Simulation summary

ordered Ta1.5Nb1.5Sn (space group #155), (02-21) surface by r2SCAN -> surface energy 2.11 J/m2
TiCrLaCaO6 (space group #7), (10-1) surface by r2SCAN+U -> surface energy 1.51 J/m2
Ca2TeCl2 (space group R-3m), (0001) surface by r2SCAN+rVV10 -> surface energy 0.09 J/m2
Nb5Si3 (space group #140), (112) surface by r2SCAN -> surface energy 2.40 J/m2
chalcopyrite SnMgSb2, (211) surface by r2SCAN+rVV10 -> surface energy 0.64 J/m2
IrMg2Lu (space group #63), (041) surface by r2SCAN -> surface energy 1.14 J/m2
Al2Ca4Si2O11 (space group #9), (100) surface by r2SCAN -> surface energy 1.33 J/m2
cubic double perovskite WZnBa2O6, (111) surface by r2SCAN (remark: may be polar) -> surface energy 1.53 J/m2
SnCu2Tl2Te4 (space group #72), (001) surface by r2SCAN+rVV10 -> surface energy 0.43 J/m2
AlGeP (space group #156), (11-22) surface by r2SCAN -> surface energy 1.08 J/m2
Sr7Na (space group #225), (111) surface by r2SCAN -> surface energy 0.30 J/m2
Al3BN4 (space group #8), (31-3) surface by r2SCAN -> surface energy 1.86 J/m2
Zr2NiAl3 (space group R-3m), (02-21) surface by r2SCAN -> surface energy 1.87 J/m2
ScLa3O6 (space group #148), (21-31) surface by r2SCAN -> surface energy 0.99 J/m2
Ta2TiC3 (space group #164), (10-12) surface by r2SCAN -> surface energy 1.77 J/m2
irarsite (IrAsS) (space group #198), (110) surface by r2SCAN+rVV10 -> surface energy 2.24 J/m2